Calculated properties

formula & space group & case & method & remark & result \\
\hline
TaAg8 & I4/mmm & - & DFT (LDA) & - & density of states within about 0.2 eV of the Fermi level 0.603 states/eV per atom \\
Al$_{2}$WNb$_{3}$B$_{2}$ & P3m1 & - & HISS & - & density of states within about 0.2 eV of the Fermi level 0.310 states/eV per atom \\
In$_{3}$AgHf$_{4}$ & I4/mmm & +1% biaxial strain in the (100) plane & optB88-vdW & - & density of states within about 0.2 eV of the Fermi level 0.782 states/eV per atom \\
Ru$_{2}$EuSiP & I4mm & - & TASK & - & density of states within about 0.2 eV of the Fermi level 0.760 states/eV per atom; spin polarisation near the Fermi level 50.48 %; largest spin moment on one atom 6.457 μB \\
Ta$_{2}$LaSi$_{2}$C & P4/mmm & - & DFT-HSE06 & - & density of states within about 0.2 eV of the Fermi level 0.391 states/eV per atom \\
NdCeMg$_{4}$Si$_{4}$ & I4/mmm & - & HISS & - & density of states within about 0.2 eV of the Fermi level 0.460 states/eV per atom; spin polarisation near the Fermi level 53.55 %; largest spin moment on one atom 3.466 μB \\
Cu$_{2}$Ag$_{7}$ & I4/mmm & - & BEEF-vdW & - & density of states within about 0.2 eV of the Fermi level 0.271 states/eV per atom \\
ordered Sr$_{0.5}$Ca$_{0.5}$N$_{2}$ & C2 & - & optB88-vdW & - & density of states within about 0.2 eV of the Fermi level 0.453 states/eV per atom \\
Pt$_{6}$Hf$_{2}$C & Fm$\bar{3}$m & - & vdW-DF3-opt2 & - & density of states within about 0.2 eV of the Fermi level 0.696 states/eV per atom \\
CuSc$_{3}$O & Cmcm & at 4.5 GPa & SOGGA & - & density of states within about 0.2 eV of the Fermi level 0.857 states/eV per atom \\
ZnAu$_{2}$PdY$_{4}$ & R$\bar{3}$m & - & WC & - & density of states within about 0.2 eV of the Fermi level 0.611 states/eV per atom \\
CuCo$_{7}$ & Fm$\bar{3}$m & on the lattice of Pd7Cu & BEEF-vdW & - & density of states within about 0.2 eV of the Fermi level 1.664 states/eV per atom; spin polarisation near the Fermi level -78.99 %; shear modulus (Hill average) 16.57 GPa; Young's modulus (Hill average) 36.90 GPa; elastic constant C11 24.94 GPa; elastic constant C12 11.40 GPa \\
SnCuZr$_{6}$ & Pm$\bar{3}$ & +1% uniaxial strain along [111] & DFT-r2SCAN & - & density of states within about 0.2 eV of the Fermi level 0.688 states/eV per atom; energy relative to the unstrained cell 0.774 meV/atom; uniaxial stress, positive in tension 1.204 GPa \\
Ni$_{2}$Mn & Immm & - & DFT-PBEsol & not the ground state & density of states within about 0.2 eV of the Fermi level 1.669 states/eV per atom; mean Fermi velocity 2.103 10⁵ m/s; spin polarisation near the Fermi level 44.95 %; largest spin moment on one atom 1.825 μB \\
Nb$_{3}$Hf$_{2}$Te$_{4}$ & Cm & +1.2% shear strain between [001] and [010] & DFT-r2SCAN & - & density of states within about 0.2 eV of the Fermi level 0.392 states/eV per atom; energy relative to the unstrained cell 0.560 meV/atom; shear stress 0.646 GPa \\
Sn$_{2}$RuNiLa & P4/nmm & - & vdW-DF & - & density of states within about 0.2 eV of the Fermi level 0.585 states/eV per atom \\
PtSc$_{6}$Te$_{2}$ & P$\bar{6}$2m & - & WC & - & density of states within about 0.2 eV of the Fermi level 1.261 states/eV per atom \\
Pt$_{2}$SnS$_{2}$Se$_{4}$ & P3m1 & - & r2SCAN+rVV10 & - & density of states within about 0.2 eV of the Fermi level 0.086 states/eV per atom \\
Si$_{3}$Se$_{4}$ & C2/m & - & DFT-PBEsol & - & density of states within about 0.2 eV of the Fermi level 0.295 states/eV per atom \\
nickel disulfide (NiS$_{2}$) & P$\bar{3}$m1 & - & r2SCAN+D3(BJ) & - & density of states within about 0.2 eV of the Fermi level 0.401 states/eV per atom; mean Fermi velocity 4.074 10⁵ m/s; shear modulus (Hill average) 33.39 GPa; Young's modulus (Hill average) 85.09 GPa; elastic constant C11 218.1 GPa; elastic constant C12 70.66 GPa \\
RhCu7 & P-6m2 & at 10 GPa & DFT-PBEsol & - & density of states within about 0.2 eV of the Fermi level 0.386 states/eV per atom \\
VRb$_{2}$Br$_{5}$ & I4mm & -2.4% uniaxial strain along [001] & DFT (LDA) & doubtful: the average over energy may be far from the value at the Fermi level itself, and can even change the other way & density of states within about 0.2 eV of the Fermi level 0.887 states/eV per atom \\
NiPt$_{2}$Fe$_{3}$ & C2/m & at 9 GPa & HSE12s & - & density of states within about 0.2 eV of the Fermi level 0.349 states/eV per atom; spin polarisation near the Fermi level -39.40 %; largest spin moment on one atom 3.511 μB \\
GdPd3B & Pm-3m & - & DFT-HSE06 & - & density of states within about 0.2 eV of the Fermi level 0.517 states/eV per atom; spin polarisation near the Fermi level -3.48 % \\
In$_{2}$Ce$_{2}$La & Imm2 & +1.6% uniaxial strain along [100], other dimensions held & DFT-r2SCAN & - & density of states within about 0.2 eV of the Fermi level 1.111 states/eV per atom; spin polarisation near the Fermi level 50.13 %; largest spin moment on one atom 0.951 μB \\
Al$_{5}$CuIrNb & P3m1 & - & TM & - & density of states within about 0.2 eV of the Fermi level 0.474 states/eV per atom \\
CoY & Cmcm & - & TPSS & - & density of states within about 0.2 eV of the Fermi level 1.077 states/eV per atom; mean Fermi velocity 1.669 10⁵ m/s \\
PbHgSe2 & Amm2 & at 4 GPa & LDA (VWN) & - & density of states within about 0.2 eV of the Fermi level 0.331 states/eV per atom; mean Fermi velocity 4.568 10⁵ m/s \\
Ga$_{2}$CuNiPt$_{4}$ & P4/mmm & - & DFT-HSE06 & - & density of states within about 0.2 eV of the Fermi level 0.316 states/eV per atom \\
W$_{2}$Si & P$\bar{3}$1m & - & TASK & - & density of states within about 0.2 eV of the Fermi level 0.363 states/eV per atom \\
Zn$_{4}$As & Pm$\bar{3}$m & - & vdW-DF2 & - & density of states within about 0.2 eV of the Fermi level 0.407 states/eV per atom; elastic constant C11 19.29 GPa; elastic constant C12 6.50 GPa; elastic constant C44 -0.50 GPa \\
MoSrPO$_{2}$ & P4/mmm & at 16 GPa & optB86b-vdW+U & - & density of states within about 0.2 eV of the Fermi level 0.285 states/eV per atom \\